Calculated properties

CaLa3Mn4O12 (No. 6) | r2SCAN | largest atomic moment: 3.18 μB | magnetisation: 0.76 T | size of the spin polarisation at Fermi level: 100 % | lead of parallel spins over the best other order: 40 meV per magnetic atom; vs experimental value: La0.75Ca0.25MnO3 (alloy): ordered moment = 3.5 μB (for Mn, 20 K, neutron powder diffraction); La0.75Ca0.25MnO3 (alloy, orthorhombic, Pnma): saturation magnetisation = 0.6364 T
RbGd2CuSe4 (No. 63) | r2SCAN | largest atomic moment: 6.98 μB | magnetisation: 0.00 T | lead of parallel spins over the best other order: -4 meV per magnetic atom